Compound & System & Method & Remark & BDE at 0 K [eV] \\
\hline
the gas-phase dissociation FeH(CO)3 → FeH(CO)2 + CO & - & CCSD(T)//ωB97X-D3(BJ) & not checked against measurements; some of this molecule's thresholds have a large triples correction; a ground state's spin is unsure & 1.86 \\
gas-phase dissociation Pt(CO)2(py) → Pt(CO)(py) + CO & py: pyridine & r²SCAN-D4//ωB97X-D3(BJ) & not checked against measurements & 0.90 \\
gas-phase dissociation SbH2(OtBu) → SbH2 + OtBu & - & r²SCAN-D4//ωB97X-D3(BJ) & not checked against measurements & 2.52 \\
the gas-phase dissociation Cu(acac)(PMe3) → Cu(acac) + PMe3 & acac: acetylacetonato & r²SCAN-D4//ωB97X-D3(BJ) & not checked against measurements & 2.11 \\
gas-phase dissociation ScCl2(NEt2) → ScCl2 + NEt2 & - & CCSD(T)//ωB97X-D3(BJ) & not checked against measurements & 4.39 \\
vapor-phase AsCl2(NiPr2) splitting into neutral AsCl2 and NiPr2 fragments & - & r²SCAN-D4//ωB97X-D3(BJ) & not checked against measurements & 2.29 \\
gas-phase dissociation VCpF → VF + Cp & - & PBE0-D3(BJ)//ωB97X-D3(BJ) & not checked against measurements & 4.50 \\
the gas-phase dissociation WOCl4(thf) → WOCl3(thf) + Cl & thf: tetrahydrofuran & ωB97M-V//ωB97X-D3(BJ) & not checked against measurements & 2.42 \\
gas-phase dissociation Se(NEtMe)2 → Se(NEtMe) + NEtMe & - & r²SCAN-D4//ωB97X-D3(BJ) & not checked against measurements & 1.49 \\
gas-phase dissociation Hf(vinyl)(NMe2)3 → Hf(NMe2)3 + C2H3 & - & r²SCAN-D4//ωB97X-D3(BJ) & not checked against measurements & 3.63 \\
gas-phase dissociation TeH(OtBu) → TeH + OtBu & - & CCSD(T)//ωB97X-D3(BJ) & not checked against measurements & 2.17 \\
the gas-phase dissociation Ru(vtms)(CO)3 → Ru(vtms)(CO)2 + CO & vtms: vinyltrimethylsilane & B2GP-PLYP-D3(BJ)//ωB97X-D3(BJ) & not checked against measurements & 1.39 \\
gas-phase dissociation AuMe(PMe3) → AuMe + PMe3 & - & CCSD(T)//ωB97X-D3(BJ) & not checked against measurements & 1.97 \\
gas-phase dissociation SbCl3(SMe2) → SbCl2(SMe2) + Cl & - & ωB97M-V//ωB97X-D3(BJ) & not checked against measurements & 3.41 \\
gas-phase dissociation RuH(iPr-amd)(CO)2 → RuH(CO)2 + iPr-amd & iPr-amd: N,N'-diisopropylacetamidinato & r²SCAN-D4//ωB97X-D3(BJ) & not checked against measurements & 4.23 \\